{"formula": "amorphous In-Ga-Zn oxide (In:Ga:Zn = 1:4:1)", "case": "O atom (neighbours Ga at 1.82 Å (which has 4 O), Ga at 1.85 Å (4 O), Ga at 1.97 Å (6 O)), defect-free, quenched sample 8, 1 eV broadening, energy scale calibrated to ZnO's measured peak", "xc": "r2SCAN with half a core hole", "remark": "such values missed their lab check; a learned potential made the glass", "O K-edge absorption threshold (taken at a cross-section of 0.25 Mb) [eV]": 533.05, "centroid energy of the O K-edge absorption spectrum between 528 and 548 eV [eV]": 539.34, "O K-edge XAS peak position (1st of 4 peaks) [eV]": 535.1, "hν at the 2nd of 4 O K-edge absorption maxima [eV]": 538.0, "oxygen K-edge NEXAFS peak position (3rd peak out of 4) [eV]": 540.3, "energy position of peak 4 of 4 in the O K-edge X-ray absorption near-edge structure [eV]": 541.8}